First-principles data

r2SCAN meta-GGA run on Al4YLa3 (P4/mmm) (remark: metallic, and in good metals electrons carry most of the heat) finished: bulk-to-shear modulus ratio = 1.65, longitudinal wave velocity = 4.52 km s⁻¹, transverse acoustic velocity = 2.62 km s⁻¹, Debye-averaged speed of sound = 2.90 km s⁻¹, TD = 290 K, minimum lattice thermal conductivity κ_min = 0.61 W/m·K
r2SCAN meta-GGA run on Pt4Ba3Ge4 (Immm) finished: CIELAB lightness = 79, CIELAB red-green coordinate a* = -6, CIE 1976 b* coordinate = 20, C* (CIELAB color) = 21
r2SCAN meta-GGA run on Ga2Ni3La (P6/mmm) finished: La 5d contribution to N(EF) in states per eV per La atom = 0.74, La 4f contribution to N(EF) in states per eV per La atom = 0.052, Ni 3d contribution to N(EF) in states per eV per Ni atom = 0.48, Ga 4s contribution to N(EF) in states per eV per Ga atom = 0.040, Ga 4p contribution to N(EF) in states per eV per Ga atom = 0.26
r2SCAN meta-GGA run on SrGaO2Cl (C2/m) finished: Cl 3p orbital occupancy per atom = 5.7, normalized first moment of the occupied Cl 3p projected density of states about the VBM = -1.94 eV
r2SCAN+rVV10 run on PtZr6Br15 (Im-3m) finished: total DOS at the Fermi energy calculated with SOC = 0.48 per eV per atom
r2SCAN meta-GGA run on In3NbTi6 (P2_1/m) finished: average partial charge on titanium by Bader partitioning = 0.75 e, average partial charge on niobium by Bader partitioning = -0.99 e, average partial charge on indium by Bader partitioning = -1.17 e
r2SCAN meta-GGA run on MgBa2 (P4/mmm) finished: DOS at EF = 0.96 per eV per atom
r2SCAN+U run on CuCaO2 (Cmmm) finished: ΔHf = -2.0 eV atom⁻¹
r2SCAN meta-GGA run on Al3Ni2Mg2 (C2/m) finished: Mg-site Vzz = -1.67 ×10²¹ V/m², (Vxx − Vyy)/Vzz at the Mg site = 0.32, absolute value of eQV_zz/h at the magnesium nucleus = 8.05 MHz, maximum magnesium nuclear quadrupole resonance (NQR) frequency = 2.37 MHz, Ni-site Vzz = -3.37 ×10²¹ V/m², (Vxx − Vyy)/Vzz at the Ni site = 0.24
r2SCAN meta-GGA run on Pt2PdSrSi2 (P-3m1) finished: plasma energy = 5.84 eV, Fermi-surface rms average of vF = 7.86 ×10⁵ m/s, bulk resistivity × electron mean free path = 13.1 ×10⁻¹⁶ Ω m², smallest principal plasma frequency = 1.42 eV, largest principal plasma frequency = 7.08 eV, ρ0λ along the best axis = 9.15 ×10⁻¹⁶ Ω m²
r2SCAN meta-GGA run on NpLiNa2S4 (P2/m) finished: closest Np–S contact distance = 2.50 Å, closest Li–S contact distance = 2.61 Å, closest Na–S contact distance = 2.81 Å
r2SCAN meta-GGA run on MoW11O36 (Pmmm) finished: mean atomic volume = 15 A^3/atom
r2SCAN meta-GGA run on RhCaSb (Pnma) finished: Ca-site Vzz = 0.41 ×10²¹ V/m², (Vxx − Vyy)/Vzz at the Ca site = 0.26, absolute value of eQV_zz/h at the calcium nucleus = 0.403 MHz, maximum calcium nuclear quadrupole resonance (NQR) frequency = 0.086 MHz, Rh-site Vzz = 6.53 ×10²¹ V/m², (Vxx − Vyy)/Vzz at the Rh site = 0.17
r2SCAN meta-GGA run on Ba2LaAu6 (P6/mmm) finished: bulk modulus B0 = 60 GPa
r2SCAN meta-GGA run on BaRh5As2 (Immm) finished: spectral extent of optical hyperbolicity = 0.00 eV, mean imaginary part of the interband dielectric function from 800 to 2500 nm = 41
r2SCAN+rVV10 run on BiLa2Se (R-3m) finished: ΔHf = -1.8 eV atom⁻¹
r2SCAN meta-GGA run on La2Mg3Sn2 (C2/m) finished: reflectivity (450 nm) = 52 %, reflectivity (550 nm) = 53 %, reflectivity (633 nm) = 54 %, reflectivity (650 nm) = 54 %
r2SCAN meta-GGA run on GaInMn4C2 (P-6m2) finished: mean imaginary part of the interband dielectric function from 800 to 2500 nm = 31
r2SCAN shifted to the HSE06 gap run on SnW2O8 (P2/c) finished: n(0) = 2.14, clamped-ion dielectric permittivity ε(∞) = 4.58, n(589 nm) = 2.20, long-wavelength Δn = 0.055, Δn(589 nm) = 0.059, Abbe's number = 27
r2SCAN+rVV10 shifted to the HSE06 gap run on Co(BrO4)2·6H2O (P-3m1) finished: refractive index perpendicular to the c axis at 589 nm = 1.63, refractive index along the c axis at 589 nm = 1.59
r2SCAN meta-GGA run on Nb2TiHf (F-43m) finished: imaginary part of the dielectric constant due to interband transitions at 3 eV = 17, imaginary part of the dielectric constant due to interband transitions at 5 eV = 11
r2SCAN meta-GGA run on HgAgLa (P-6m2) finished: plasma energy = 4.16 eV, Fermi-surface rms average of vF = 6.01 ×10⁵ m/s, bulk resistivity × electron mean free path = 18.3 ×10⁻¹⁶ Ω m², smallest principal plasma frequency = 3.72 eV, largest principal plasma frequency = 4.37 eV, ρ0λ along the best axis = 17.0 ×10⁻¹⁶ Ω m²
r2SCAN meta-GGA run on LaBaF6 (P-1) finished: dNN(F–F) = 1.95 Å, closest La–F contact distance = 2.30 Å, closest Ba–F contact distance = 2.55 Å
r2SCAN meta-GGA run on RuTiC (P-62m) finished: bulk resistivity times mean free path along the axis where the product is largest = 30.7 ×10⁻¹⁶ Ω m², charge-current spin polarization Pj = 18 %
r2SCAN meta-GGA run on SnSiF6 (Fm-3m) finished: mean atomic volume = 17 A^3/atom
r2SCAN+rVV10 run on C9H8N4 (P4_2/n) finished: average partial charge on carbon by Bader partitioning = 0.59 e, average partial charge on hydrogen by Bader partitioning = 0.12 e, average partial charge on nitrogen by Bader partitioning = -1.56 e
r2SCAN meta-GGA run on PtNb4Ta4 (I4/mmm) finished: unscreened Drude plasma energy = 5.11 eV, unscreened plasma energy (minimum over polarisation directions) = 4.70 eV, ħω of the lowest plasmon = 13.71 eV, −Re(ε)/Im(ε) at a wavelength of 633 nm = 0.32, solar-weighted absorptance of an optically thick sample = 33 %, visible light transmittance of a 10 nm film = 19 %
r2SCAN meta-GGA run on InFeCu2S4 (I-42m) finished: Cu 3d orbital occupancy per atom = 9.7, normalized first moment of the occupied Cu 3d projected density of states about the VBM = -1.93 eV, Fe 3d orbital occupancy per atom = 6.2, normalized first moment of the occupied Fe 3d projected density of states about the VBM = -4.21 eV, In 5s orbital occupancy per atom = 1.0, normalized first moment of the occupied In 5s projected density of states about the VBM = -7.23 eV
r2SCAN+rVV10 run on La6Ge2AsSe3 (C2/m) finished: bulk modulus B0 = 67 GPa
r2SCAN meta-GGA run on Y7In (Fm-3m) finished: plasma energy = 2.14 eV, Fermi-surface rms average of vF = 3.19 ×10⁵ m/s, bulk resistivity × electron mean free path = 35.0 ×10⁻¹⁶ Ω m²
r2SCAN meta-GGA run on ZnP3O9 (Cc) finished: DOS at EF = 0.27 per eV per atom
r2SCAN shifted to the HSE06 gap run on SrMgF4 (Cmc21) finished: n(0) = 1.43, clamped-ion dielectric permittivity ε(∞) = 2.05, n(589 nm) = 1.44, long-wavelength Δn = 0.015, Δn(589 nm) = 0.015, Abbe's number = 110